Computed values

Task: estimate the r2SCAN result for tetragonal Y2MoO6 (space group P4_2/mnm).
Answer: strongest infrared line 484 cm-1, strongest infrared line's intensity 3363 km/mol, total infrared intensity 14223 km/mol and highest polar longitudinal frequency 754 cm-1

Q: What does r2SCAN give for Ti3SiC (space group Cmcm)?
A: The root mean square Fermi speed is 0.35 ×10⁶ m/s, the coupling weighted logarithmic mean phonon energy is 30 meV, the coupling weighted root mean square phonon energy is 37 meV, the lambda times mean square phonon energy is 540 meV², the phonon energy below which half of lambda lies is 30 meV and the highest phonon energy is 80 meV.

Q: What does r2SCAN give for triclinic K6Pb2O5 (space group P-1)?
A: The rms displacement at 298 K (K, a) is 0.149 Å, the rms displacement at 298 K (K, b) is 0.139 Å, the rms displacement at 298 K (K, c) is 0.141 Å, the rms displacement at 298 K (Pb, a) is 0.115 Å, the rms displacement at 298 K (Pb, b) is 0.117 Å and the rms displacement at 298 K (Pb, c) is 0.115 Å.

Q: What does r2SCAN+U+rVV10 and r2SCAN+U give for O1-NiO2 (space group P-3m1)?
A: The strongest infrared line is 600 cm-1, the strongest infrared line's intensity is 1834 km/mol, the total infrared intensity is 1848 km/mol and the highest polar longitudinal frequency is 698 cm-1.

Q: What does r2SCAN give for trigonal CaSbAsO6 (space group P-31c) (600 K)?
A: The median speed (heat carriers along the best direction) is 2.8 km/s and the median lifetime (heat carriers along the best direction) is 5.1 ps.

Q: What does r2SCAN+SOC give for mobile electrons in tetragonal MgGa2SiAs4 (space group I-42m)?
A: The Seebeck coefficient at 900 K (doping 1e+18 per cm³) is -500 μV/K, the Seebeck coefficient at 900 K (doping 1e+19 per cm³) is -308 μV/K and the Seebeck coefficient at 900 K (doping 1e+20 per cm³) is -145 μV/K.

Task: estimate the r2SCAN and r2SCAN+rVV10 result for hexagonal CsLuS2 (space group P6_3/mmc).
Answer: electronic permittivity 4.77, ionic permittivity 6.35, refractive index 2.18, birefringence 0.115, reflectance below the gap 0.138 and electronic polarisability 14.5 Å³ per formula unit

Task: estimate the r2SCAN and r2SCAN+rVV10 result for orthorhombic C2H7N4NaO2 (space group Pnma) (remark: has imaginary modes).
Answer: electronic permittivity 2.43, refractive index 1.56, birefringence 0.148, reflectance below the gap 0.047, electronic polarisability 10.6 Å³ per formula unit and highest polar longitudinal frequency 3593 cm-1

Task: estimate the r2SCAN+SOC result for mobile electrons in trigonal SrTiTeO6 (space group P312).
Answer: Seebeck coefficient at 900 K (doping 1e+18 per cm³) -664 μV/K, Seebeck coefficient at 900 K (doping 1e+19 per cm³) -466 μV/K, Seebeck coefficient at 900 K (doping 1e+20 per cm³) -272 μV/K and Seebeck coefficient at 900 K (doping 1e+21 per cm³) -100 μV/K

Task: estimate the r2SCAN result for rhombohedral Ba2Hf7O16 (space group R-3) (600 K).
Answer: median free path (heat carriers) 12 nm, median speed (heat carriers) 2.9 km/s and median lifetime (heat carriers) 3.7 ps

Q: What does r2SCAN give for C11b Zr2Pd?
A: The phonon energy below which half of the resistivity at 77 K lies is 9.6 meV.

Task: estimate the r2SCAN result for rhombohedral NaMgCl3 (space group R-3) (300 K).
Answer: lattice thermal conductivity (a) 1.9 W/(m K), lattice thermal conductivity (b) 1.9 W/(m K) and lattice thermal conductivity (c) 1.3 W/(m K)